AlTi3C4 (Pm-3m, cubic) by r²SCAN, from the Fermi surface => ⟨ħω_p⟩ 4.58 eV
CuIn2Se4 (I-4) by r²SCAN+rVV10 => mass per unit volume 5.61 g/cm^3, decomposition energy (negative if stable) 52 meV atom⁻¹, E_coh per atom 3.39 eV/atom, DOS(EF) 0.68 per eV per atom
LiNO3 (R-3c, rhombohedral) by r²SCANh => ε(0) 6.8
CuK4TeO6 (P-1, triclinic) by r²SCAN+U => ΔEf -1.51 eV/atom
SrRu2O8 (R-3) by r²SCAN, for the best-conducting or the mean polarisation => first plasmon energy Ep (best-conducting or mean polarisation) 0.70 eV
IrLaO3 (Pnma, orthorhombic) by strained cells' stresses (r²SCAN) => input longitudinal modulus for the AMSET calculation 275 GPa
ZnCuAgGeTe4 (I-4, tetragonal), (2 1 1) surface plane by r²SCAN => surface formation energy 0.35 J/m2
SnCs3Te3 (C2/c, monoclinic) by HSE06 => calculated smallest valence-to-conduction band separation at the same k-point 1.87 eV
PtTe5 (P-3m1, trigonal), (01-13) surface plane by r²SCAN => work function 4.84 eV
InCd2AgS4 (Cm, monoclinic) by an optimally tuned hybrid (PBE-based, with a spin-orbit correction) => calculated Eg,dir − Eg,fund (OT hybrid functional) 0.00 eV
Sc4Pd2In5 (Pbam) by r²SCAN => ΔEf -0.68 eV/atom
ZnCa2Si (Amm2, orthorhombic), spin-orbit: if heavy by r²SCAN => r2SCAN resistivity of a square wire of width 8 nm at room temperature, including any spin-orbit correction 45.3 μΩ cm, phonon-limited resistivity–density product at room temperature 99.1 μΩ cm g/cm³
NaSbI4 (C2/m) by phonons at Γ and the response to a field (r²SCAN+rVV10) => ε_static as supplied to AMSET 43.6, effective polar-optical-phonon (POP) energy 18 meV
CdHfO3 (Pnma) by Boltzmann equation in r²SCAN => fractional contribution of intermode tunnelling to κph at room temperature from the phonon Boltzmann equation in r2SCAN 14.78 %, max/min LTC anisotropy at room temperature (DFT-r2SCAN + BTE) 1.05, lattice thermal conductivity along the least conductive direction at room temperature (r2SCAN) 3.55 W/m·K, mean relative spectral width of the phonon modes at room temperature from Boltzmann transport theory at the r²SCAN level 3.24 %, lattice thermal conductivity (κxx + κyy + κzz)/3 at room temperature (r2SCAN, BTE) 3.62 W/m·K
Pd3Ca2Sb4 (I4/mmm, tetragonal) by r²SCAN => mass per unit volume 6.96 g/cm^3, decomposition energy (negative if stable) 20 meV atom⁻¹, E_coh per atom 3.72 eV/atom, DOS(EF) 0.40 per eV per atom
CuPt2Zr (Pmmn, orthorhombic) by r²SCAN => ΔEf -0.90 eV/atom